Calculated properties

When the (001) surface of rock-salt TiN (Fm-3m) (18.9 Å film) is calculated with DFT (PBEsol), the electron work function is 2.99 eV. As measured, TiN (Fm-3m) has a work function of 3.74 eV (approximate value).

When CuAl2(010) (Cmcm) (17.5 Å film) is calculated with DFT (PBE), the electron work function is 4.39 eV.

We ran DFT (PBE) on a (001) film of MnMgGe (about 13 Å thick, with Cd for the outermost Mg) and found that its electron work function is 3.70 eV.

We ran DFT (PBE) on VNbN2(11-20) (P3m1) (6.2 Å film) and found that its electron work function is 4.15 eV.

We ran DFT (PBEsol) on the neutral Sb vacancy (site 2 of 2) in a sheet of GeSb2Te4 (28-atom cell) and found that its electron work function is 5.22 eV.

We ran DFT (PBEsol) on CoAgO2(11-20) (R-3m) (8.5 Å film) and found that its electron work function is 4.51 eV.

We ran DFT-LDA on Nb2CrCN2(010) (Imm2) (8.6 Å film) and found that its electron work function is 3.69 eV.

When Al4CuRu(101) (P4/mmm) (10.0 Å film) is calculated with DFT (PBEsol), the electron work function is 4.32 eV.